Calculated properties

## bare Co(0001), surface Co atom (bonded to 9 Co, and to O of the adsorbate; 0.2 Å above the adsorbate-free surface's top heavy atom) beside intact adsorbed HCOOH, coverage 1.19 per nm²
RPBE ΔSCF on r2SCAN+rVV10 geometries results
remark: about the mean of a spin-split line
core-level Co 2p3/2 binding-energy shift (relative to the substrate's own line): -0.14 eV

## monoclinic hafnium dioxide in P2$_{1}$/c, No. 14, Na at an interstitial site (Na$_\text{i}$)
hybrid DFT (HSE06) results
remark: this charge state isn't settled
distance from the Na atom to its nearest neighbour, O (charge -1): 2.04 Å